- clean (100) surface of TiN, tricarbonyl(trimethylenemethane)ruthenium adsorbed on a full inhibitor layer of benzoic acid (bound by PhCOOH → C7H5O2* + ½ H2; 5.6 per nm²), less one molecule per cell,, 1.78 nm² slab cell, gas phase at 10 Pa: transition-state theory on optB88-vdW//r²SCAN+rVV10 (remark: not checked against measurements; with estimated vibrations) common logarithm of the fraction of sites occupied by the intact molecule at equilibrium at 250 °C, disregarding reactions -9.5